Computed values

r²SCAN+U predicts that TiZrO3 [Pca21] has a calculated density of 5.24 g/cc and a decomposition energy ΔEd (compound minus competing phases) of 64 meV/atom.
DFT (r2SCAN) gives FeO2 [P42/mnm] a calculated density of 4.94 g/cc and a cohesive energy Ec of 4.87 eV atom⁻¹.
r²SCAN+U gives CuBa2SbO6 [Fm-3m] a magnetic moment per atom of 0.00 μB per atom.
DFT (r2SCAN) gives the (01-12) surface of Fe2Co3Ge [P-3m1] a WF of 4.79 eV.
r²SCAN+U+rVV10 predicts that SnPdNi2O5 [Pm] has a calculated density of 7.15 g/cc, a decomposition energy ΔEd (compound minus competing phases) of 63 meV/atom and a total density of states (TDOS) at EF of 0.13 per eV per atom.
r²SCAN+rVV10 predicts that Sc2S5 [P-1] has a volume per atom of 24.4 Å³ per atom.
r²SCAN+rVV10 predicts that Sn2La2O5 [Cmme] has a calculated density of 5.44 g/cc, a decomposition energy ΔEd (compound minus competing phases) of 170 meV/atom and a cohesive energy Ec of 5.92 eV atom⁻¹.
DFT (r2SCAN) predicts that CoSr2Se4 [Pnma] has a computed energy band gap of 0.00 eV.
DFT (PBEsol) gives rock-salt ZnO a shear modulus of 69 GPa and a Young's modulus E of 186 GPa. In experiments on ZnO (P63mc), the Young's modulus is 123 GPa. In experiments on ZnO (wurtzite, P63mc), the shear modulus is 43 GPa (Voigt average from measured single-crystal stiffnesses).
r²SCAN+rVV10 predicts that Al2SeF4 [Cmcm] has a formation energy of -3.12 eV atom⁻¹.
DFT (r2SCAN) gives Al2Si2O7 [P-1] a calculated density of 4.08 g/cc, a decomposition energy ΔEd (compound minus competing phases) of 125 meV/atom and a cohesive energy Ec of 6.34 eV atom⁻¹. Measurements on Al2Si2O7 (metakaolinite) find a density of 2.6 g/cm³ (298 K).
PET-OMat, harmonic, on a structure that the potential relaxed and DFT didn't gives Nb2TaSe5 [P21/m] a MLIP-predicted lowest ω_opt(Γ) (< 0 if imaginary) of 37 cm-1, a highest Γ-point phonon frequency without LO-TO splitting (machine-learning potential) of 298 cm-1, a lowest vibrational wavenumber among modes that double the unit cell (machine-learned force field, negative when imaginary) of 23 cm-1, a most negative phonon frequency (MLIP, 0 if no imaginary modes) of 0 cm-1, a MLIP maximum phonon frequency of 298 cm-1 and an average phonon frequency from a machine-learning interatomic potential of 171 cm-1.
a learned potential, on a structure that the potential relaxed and DFT didn't gives Sn2Cr2Ti4Ge3 [Ibam] a volume after relaxation with a machine-learning interatomic potential instead of DFT of 16.10 Å³ per atom, a MLIP formation energy (MLIP-relaxed structure, no DFT relaxation) of -0.373 eV atom⁻¹ and an energy relative to competing phases from a machine-learning potential, on a geometry optimized with the potential but not with DFT of 68 meV/atom.
DFT (r2SCAN) predicts that Mn2N3 [Pbca] has a calculated density of 3.83 g/cc, a cohesive energy Ec of 4.13 eV atom⁻¹ and a total density of states (TDOS) at EF of 0.408 per eV per atom.
DFT (r2SCAN) predicts that HfAlScMgO6 [R3] has a shear modulus of 98 GPa and a Young's modulus E of 249 GPa.
r²SCAN+U gives MnO2 [I4/m] a bulk modulus B0 of 139 GPa. When MnO2 (pyrolusite, P42/mnm) is measured, the bulk modulus is 260 GPa (isothermal).